First-principles data

[r2SCAN+D4] Sb2O2(SO4) (space group P2_12_12, No. 18): heat of formation = -1.47 eV atom⁻¹
[PBEsol, Reuss's bound at 300 K] Y4Ni2C5 (space group Pmm2): PBEsol Reuss bulk modulus KR at 300 K = 136.3 GPa
[r2SCAN+rVV10] cubic antiperovskite La3AlN: volume per atom = 26.3 Å³/atom
[PBEsol] ThGe2O6 (space group R32): volume per atom = 11.4 Å³/atom